Computed values

| formula | symmetry | method | result |
|---|---|---|---|
| tetragonal YZrGe | P4/nmm | r2SCAN | germanium 4p occupation number per atom 3.3; normalized first moment of the occupied Ge 4p projected density of states about E_F -2.30 eV |
| orthorhombic TlRhPaS3 | Cmcm | r2SCAN | protactinium 5f occupation number per atom 1.7; normalized first moment of the occupied Pa 5f projected density of states about E_F -1.77 eV; sulfur 3p occupation number per atom 4.3; normalized first moment of the occupied S 3p projected density of states about E_F -3.74 eV |
| hexagonal La3Mg3TlIn2 | P-62m | r2SCAN | thallium 6p occupation number per atom 3.2; normalized first moment of the occupied Tl 6p projected density of states about E_F -1.91 eV; indium 5s occupation number per atom 1.3; normalized first moment of the occupied In 5s projected density of states about E_F -5.50 eV; indium 5p occupation number per atom 2.8; normalized first moment of the occupied In 5p projected density of states about E_F -1.38 eV |
| orthorhombic Sr2MnInTe5 | Cmc2_1 | r²SCAN+rVV10 | manganese 3d occupation number per atom 5.4; normalized first moment of the occupied Mn 3d projected density of states about E_F -3.29 eV; indium 5s occupation number per atom 1.1; normalized first moment of the occupied In 5s projected density of states about E_F -6.27 eV; indium 5p occupation number per atom 1.8; tellurium 5s occupation number per atom 1.8 |
| hexagonal ordered LaCuSn0.5Si0.5 | P-6m2 | r2SCAN | tin 5s occupation number per atom 1.4; normalized first moment of the occupied Sn 5s projected density of states about E_F -7.59 eV; tin 5p occupation number per atom 3.3; normalized first moment of the occupied Sn 5p projected density of states about E_F -2.09 eV; silicon 3p occupation number per atom 3.3; normalized first moment of the occupied Si 3p projected density of states about E_F -2.22 eV |
| triclinic RbGdP2S6 | P-1 | r²SCAN+rVV10 | rubidium 4p occupation number per atom 6.0; Rb 4p-band center vs. VBM (occupied states) -9.70 eV; gadolinium 5d occupation number per atom 1.7; gadolinium 4f occupation number per atom 7.1; Gd 4f-band center vs. VBM (occupied states) -4.57 eV; phosphorus 3p occupation number per atom 2.9 |
| monoclinic Rb2Tl2Te2S | C2/m | r²SCAN+rVV10 | rubidium 4p occupation number per atom 6.0; normalized first moment of the occupied Rb 4p projected density of states about E_F -11.54 eV; thallium 6s occupation number per atom 1.6; normalized first moment of the occupied Tl 6s projected density of states about E_F -5.56 eV; thallium 6p occupation number per atom 1.4; tellurium 5s occupation number per atom 1.8 |
| orthorhombic LaNi2Al3 | Cmcm | r2SCAN | lanthanum 5d occupation number per atom 2.4; normalized first moment of the occupied La 5d projected density of states about E_F -2.18 eV; lanthanum 4f occupation number per atom 0.2; normalized first moment of the occupied La 4f projected density of states about E_F -1.69 eV; nickel 3d occupation number per atom 8.9; normalized first moment of the occupied Ni 3d projected density of states about E_F -2.23 eV |
| monoclinic Ni(NH3)4(SCN)2 | C2/m | r²SCAN+rVV10 | nickel 3d occupation number per atom 8.3; Ni 3d-band center vs. VBM (occupied states) -1.50 eV; carbon 2p occupation number per atom 2.1; C 2p-band center vs. VBM (occupied states) -4.61 eV; nitrogen 2p occupation number per atom 4.1; N 2p-band center vs. VBM (occupied states) -5.50 eV |
| triclinic La6CoI10 | P-1 | r²SCAN+rVV10 | iodine 5p occupation number per atom 5.3; I 5p-band center vs. VBM (occupied states) -4.04 eV |
| hexagonal LaMnNi3Al | P-6m2 | r2SCAN | nickel 3d occupation number per atom 8.9; normalized first moment of the occupied Ni 3d projected density of states about E_F -2.00 eV; aluminum 3p occupation number per atom 2.5; normalized first moment of the occupied Al 3p projected density of states about E_F -3.19 eV |
| tetragonal Sc5HfIn4 | P4/mmm | r2SCAN | indium 5p occupation number per atom 2.5; normalized first moment of the occupied In 5p projected density of states about E_F -2.54 eV |
| Ba4Te3Se | Pmmm | r²SCAN+rVV10 | barium 5p occupation number per atom 6.0; Ba 5p-band center vs. VBM (occupied states) -12.48 eV; tellurium 5s occupation number per atom 1.9; Te 5s-band center vs. VBM (occupied states) -9.27 eV; tellurium 5p occupation number per atom 5.4; Te 5p-band center vs. VBM (occupied states) -0.97 eV |
| C30H24CdN4O8 | P-1 | r²SCAN+rVV10 | nitrogen 2p occupation number per atom 3.7; N 2p-band center vs. VBM (occupied states) -5.32 eV; hydrogen 1s occupation number per atom 0.6; H 1s-band center vs. VBM (occupied states) -6.06 eV; cadmium 4d occupation number per atom 10; Cd 4d-band center vs. VBM (occupied states) -6.17 eV |
| Rb3BaNi2F9 | P-3m1 | r²SCAN+U | rubidium 4p occupation number per atom 6.0; Rb 4p-band center vs. VBM (occupied states) -8.06 eV; barium 5p occupation number per atom 5.9; Ba 5p-band center vs. VBM (occupied states) -9.69 eV; nickel 3d occupation number per atom 8.1; Ni 3d-band center vs. VBM (occupied states) -1.36 eV |
| tetragonal NiFeTeO6 | P4_2nm | r²SCAN+U | tellurium 5p occupation number per atom 1.2; Te 5p-band center vs. VBM (occupied states) -5.97 eV; oxygen 2p occupation number per atom 5.0; O 2p-band center vs. VBM (occupied states) -3.18 eV |